First-principles data

tetragonal GdNi4As2 (001) (space group P4_2/mnm), 9.3 Å thick layer; HSE12s (remark: doubtful); work function 3.69 eV
rhombohedral PtNi2Si3 (space group R3m), Sn_{Si} center (site 1 of 3), sublattice concentration 1/12; optB88-vdW; density of states within about 0.4 eV of the Fermi level 0.403 states/eV per atom
tetragonal WPd5Cu4 (101) (space group P4/mmm), 11.0 Å thick layer; r2SCAN; mean distance to the nearest neighbour 2.555 Å; distance between the film's outermost nuclei 10.42 Å; shortest distance between two atoms 2.454 Å
monoclinic Ta7Se12 (space group C2/m), Br_{Se} center (site 2 of 4), sublattice concentration 1/24; optB88-vdW; density of states within about 0.4 eV of the Fermi level 0.479 states/eV per atom